DFT results

1. NdTbO3 (space group P3m1), compare: mixture: RPBE (remark: 4f levels left out) volume in RPBE 15.35 Å³ per atom, formation energy in RPBE -3.199 eV per atom
2. Hg4TaCl6 (space group Pm): r2SCAN+rVV10 volume 26.3 Å³/atom
3. Zr2NCl2 (space group P-3m1): r²SCAN width of the hyperbolic range of photon energy 1.22 eV, chroma C* 8, lightness L* 73, redness a* -1, yellowness b* 8, least plasma energy over polarisations 0.42 eV
4. Na2Nb2TeS3 (space group R3m): r²SCAN density 4.84 g/cm³, energy above competing phases 45 meV/atom, cohesive energy 4.49 eV/atom
5. ZrV2H3 (space group C2): r²SCAN net magnetic moment 0.00 μB/atom
6. CaYPd4Au2 (space group I4/mmm): r²SCAN resistivity at 300 K of a square wire 8 nm wide in r2SCAN 21.0 μΩ cm
7. Cd2WS4Cl2 (space group C222): r2SCAN+rVV10 volume 27.0 Å³/atom
8. KCuZnTe2 (space group I-4m2): r2SCAN+rVV10 density 5.30 g/cm³, energy above competing phases 32 meV/atom, cohesive energy 2.97 eV/atom; vs experimental value: KCuZnTe2 (tetragonal, I4/mmm): density = 5.172 g/cm³ (X-ray density)
9. NaHf2N3 (space group Immm): GGA-PBEsol (remark: without LO-TO splitting) highest zone-center phonon frequency 630 cm-1
10. NbVB4 (space group P6/mmm): r2SCAN, from the Fermi surface mean plasma frequency 6.52 eV
11. K6CdO4 (space group P63mc): an optimally tuned hybrid (PBE-based) tuned share of exact exchange at short range 23.3 %, spread of the Wannier function that it's tuned on 4.63 Å²
12. Sc2Mg3Cd3 (space group P-4m2): r²SCAN phonon-limited resistivity at 300 K along the best direction in r2SCAN 11.73 μΩ cm, ratio of the highest to the lowest resistivity by direction in r2SCAN 1.18, phonon-limited resistivity at 77 K by Ziman's formula in r2SCAN 2.24 μΩ cm, rise of the phonon-limited resistivity with temperature at 300 K in r2SCAN 0.358 % per K, Drude lifetime of the electrons at 300 K 19.4 fs, plasma energy in r2SCAN 4.39 eV
13. TlCoTe2 (space group P-3m1): phonons alone in r2SCAN, at 300 K mean free path of electrons at 300 K in r2SCAN 8.2 nm
14. YCd2InS4 (space group P-3m1): HSE06 volume 25.8 Å³/atom
15. Mn2PdH (space group I-4m2): r²SCAN spin polarisation of the current 32 %, lowest plasma frequency of any direction 4.31 eV, highest plasma frequency of any direction 4.63 eV, resistivity times mean free path 14.5 10⁻¹⁶ Ω m², resistivity times mean free path, along the best axis 12.2 10⁻¹⁶ Ω m², resistivity times mean free path, along the worst axis 16.0 10⁻¹⁶ Ω m²
16. BaPt3Se4 (space group P4/m): r²SCAN net magnetic moment 0.00 μB/atom